{"formula": "interstitial Mg atom in hydrogenated amorphous carbon (a-C:H) containing 36 at.% H", "case": "mean over cells' lowest sites", "xc": "PBEsol on r2SCAN geometries", "remark": "not checked against measurements; the glass is a bond-switching model; charge or spin leaves the guest in some cells", "(0/+) defect level above the top of the valence band [eV]": 0.62}
{"formula": "pristine GaN(10-10) after adsorption of 1.0 HBr/nm²", "case": "reaction HBr(g) → HBr(surface, split or whole), 0.99 nm² cell", "xc": "r2SCAN+rVV10", "remark": "not checked against measurements", "mean ΔE_rxn from zero up to this coverage [eV]": -3.29}
{"formula": "amorphous In-Ga-Zn oxide (In:Ga:Zn = 2:1:3)", "case": "Zn atom (bonded to 4 O; 2.76 Å from the defect) at an O vacancy holding one H (charge -1; as H on metal; the missing O was bonded to 2 In and 2 Zn; nearest metals In at 2.2 Å, In at 2.3 Å, Zn at 2.4 Å, Ga at 2.9 Å and Zn at 3.0 Å)", "xc": "r2SCAN meta-GGA", "remark": "not checked against measurements; a learned potential made the glass; it may ionize in a larger cell; metals trap two of the electrons, and in HSE06 such forms are almost never as stable as charge +1; without the cell's charged background, about 0.2 eV higher per unit of positive charge; with the core hole its sign may differ", "initial-state chemical shift of the Zn 1s binding energy from its mean in the defect-free film [eV]": 0.35, "initial-state Zn 1s core-level shift (CLS) from the same atom's binding energy in the pristine structure [eV]": 0.13}
{"formula": "tetragonal MoSi2 (molybdenum disilicide)", "sg": "I4/mmm, no. 139", "case": "cleavage along a (001) plane doped with Al at Mo sites, C11b structure, 2.44 Al per nm² or 1 per 4 primitive cells of the plane, neutral cell, cut between atomic planes 1.33 Å apart, with Si outermost on both sides", "xc": "RPBE on rescaled r2SCAN geometries", "remark": "not checked against measurements", "rigid ΔW_sep per Al atom (doped minus pure crystal) [eV]": -1.69, "maximum traction under rigid separation (estimated at the r2SCAN peak-traction opening) [GPa]": 28.7, "estimated change in peak cohesive stress (σ_max − σ_max,pure)/σ_max,pure at the r2SCAN peak-traction opening [%]": -10.8}
{"formula": "amorphous In-Ga-Zn oxide (In:Ga:Zn = 2:1:2)", "case": "In atom (neighbours O at 2.07, 2.10, 2.12 and 2.20 Å; nearest metal In at 3.13 Å; 2.05 Å from the defect) with the most spin in its sphere at an O vacancy with one H 3.6 Å away (charge 0; as H on metal; the missing O was bonded to 1 In, 1 Ga and 1 Zn; the metals nearest to the vacant site are In at 1.9 Å, In at 2.0 Å, In at 2.1 Å, In at 3.3 Å and In at 3.8 Å)", "xc": "LAK on r2SCAN geometries", "remark": "not checked against measurements; a learned potential made the glass; the isotropic part lacks core polarization; this form is never the stable one in HSE06", "isotropic hyperfine constant A_iso of ¹¹⁵In [MHz]": 1855, "principal value of A(¹¹⁵In) with the smallest magnitude [MHz]": 1797, "principal ¹¹⁵In hyperfine coupling constant of intermediate magnitude [MHz]": 1800, "principal ¹¹⁵In hyperfine coupling constant of greatest magnitude [MHz]": 1968}
{"formula": "monoclinic ZrO2", "sg": "P21/c", "case": "C on O's site next to Hf on Zr's site, charge -1, spin 1/2, on the O site with 4 Zr at a mean 2.21 Å, about C1 symmetry, nucleus: O with 4 Zr at 2.14 to 2.28 Å, 2.69 Å from the atom with the most spin", "xc": "PBEsol on HSE06 geometries", "remark": "this charge is never the stable one", "Fermi contact hyperfine coupling a_iso of ¹⁷O [MHz]": -3.88, "anisotropic ¹⁷O hyperfine coupling constant b (A∥ = a + 2b) [MHz]": -4.66, "¹⁷O nuclear quadrupole coupling e²Qq/h [MHz]": -0.83, "∫(ρ↑ − ρ↓) dV over the atom's Voronoi cell [electrons]": 0.028}
{"formula": "Ir(111) surface with a 1/4 ML (2×2) oxygen overlayer in fcc hollow sites", "case": "C atom (in C7H9; bonded to 3 C) of the adsorbed product of the step Ru(EtCp)2 → Ru(EtCp)* + EtCp*, coverage 0.98 per nm²", "xc": "r2SCAN ΔSCF on r2SCAN+rVV10 geometries", "remark": "not checked against measurements; the product may have lower forms", "core-level C 1s binding-energy shift (relative to C bonded to 3 C and Ru in gaseous Ru(EtCp)2, after adding the adsorbate-free surface's work function) [eV]": -0.71, "initial-state part of the C 1s shift (relative to C bonded to 3 C and Ru in gaseous Ru(EtCp)2, after adding the adsorbate-free surface's work function) [eV]": 2.34, "final-state (screening) part of the C 1s shift (relative to C bonded to 3 C and Ru in gaseous Ru(EtCp)2, after adding the adsorbate-free surface's work function) [eV]": -3.05}
{"formula": "O vacancy with added 2 F near the interface of nitrided SiO2 on the polar faces of 4H-SiC", "case": "0.9 Å into the amorphous SiO2 from interface 1, the Si face, (0001), of 4H-SiC against nitrided SiO2", "xc": "HSE06 hybrid DFT", "remark": "one site in one model", "total spin moment in charge state 0 [μ_B]": 0.00}
{"formula": "transition state of the gas-phase protolysis Mo(CH2CHCH2)Cp(CO)2 + (CH3)3CNH2 → Mo((CH3)3CNH)Cp(CO)2 + CH3CHCH2", "case": "singlet path", "xc": "ωB97X-D3(BJ)", "imaginary frequency ν‡ (absolute value) [cm^-1]": 1154, "net charge of the first reactant fragment from Hirshfeld population analysis [e]": 0.03}
{"formula": "amorphous In-Ga-Zn-O (In:Ga:Zn = 1:1:2)", "case": "O atom (bonded to 1 In and 2 Ga; 3.76 Å from the defect) at interstitial H (charge -1; as H on metal; nearest metals Zn at 1.7 Å, Ga at 1.7 Å, Zn at 2.6 Å, Ga at 3.2 Å and In at 3.3 Å)", "xc": "LAK on r2SCAN geometries", "remark": "such values missed their lab check; a learned potential made the glass; usually not the lowest form at this charge; includes a lasting rearrangement of the glass", "C_Q (e²qQ/h) of ¹⁷O [MHz]": 5.03}
{"formula": "an O vacancy near the interface of amorphous La2O3 on amorphous SiO2", "case": "0.5 Å into the amorphous La2O3 from interface 1, at a site bonded to 2 La + 1 Si", "xc": "HISS", "remark": "one site in one model; a nearby site is lower; a lower state of another sort isn't counted; not converged with the cell's size; a lower structure may be missing; the same calculation in HSE06 missed its lab check", "Fermi level above the amorphous La2O3 VBM at which charge states +2 and +1 have equal formation energy [eV]": 1.65}
{"formula": "adsorbed F atom on free-standing monolayer 2H-WS2 under 2% biaxial compressive strain", "xc": "rev-vdW-DF2", "equilibrium charge state at midgap [e]": -1}
{"formula": "clean α-Al2O3(0001)", "case": "intact adsorbed CH2F2, coverage 0.73 per nm²", "xc": "r2SCAN on r2SCAN+rVV10 geometries", "ΔE_vac (adsorbate-covered minus adsorbate-free surface) [eV]": -0.09}
{"formula": "gaseous Ga(OSiH3)", "case": "name: (siloxo)gallium", "xc": "binary-encounter-Bethe (BEB) theory on G0W0 levels//ωB97X-D3(BJ)", "remark": "not checked against measurements", "10 eV total electron ionisation (EI) cross-section [Å²]": 0.00178, "12 eV total electron ionisation (EI) cross-section [Å²]": 0.445, "15 eV total electron ionisation (EI) cross-section [Å²]": 1.64, "20 eV total electron ionisation (EI) cross-section [Å²]": 3.77, "30 eV total electron ionisation (EI) cross-section [Å²]": 6.54, "50 eV total electron ionisation (EI) cross-section [Å²]": 8.74}
{"formula": "exchange reaction Mo(CH2CHCH2)4(g) + Si2H6(g) → MoH(CH2CHCH2)3(g) + CH2CHCH2SiH2SiH3(g)", "xc": "ωB97X-D3(BJ)", "ΔS_r(T = 298 K, P = 1 bar) [J/(mol K)]": 78.4, "change in zero-point energy on reaction [kJ mol⁻¹]": -11.1}
{"formula": "NH2OH-induced Mo-O bond rupture in the MoO2(OH)-OMoO2OH cluster model of MoO3 in aqueous media with the reagent's O as the donor atom", "case": "3 further explicit waters, etchant at 1 mol/L, a path on which the metal first binds the new group", "xc": "r2SCAN-D4/SMD//B3LYP-D4", "remark": "this method missed its lab check; the change with temperature is unreliable; the metal has fewer neighbors than in many solids, so may react far more easily than its film; the metal may hold too few waters; ωB97M-V's barriers on metals are below measured ones; forms with a further bridge, which can be much lower, were left out", "log₁₀(k_TST/s⁻¹) per bond (80 °C, [etchant] = 1 M)": 7.5}